Simulation summary

* S3 Sb4 Se2 Te1 in P3m1: HSE06+D3(BJ) (remark: doubtful: it includes the strain energy of another functional's geometry) E_form -0.23 eV per atom
* Bi2 Hf1 Mg1 Ti2 in I4mm: r2SCAN E_form -0.20 eV per atom
* P1 Ti2 in Pnma: PBEsol E_form -1.17 eV per atom
* Cl8 Sr1 Y2 in P4/mmm: r2SCAN E_form -2.58 eV per atom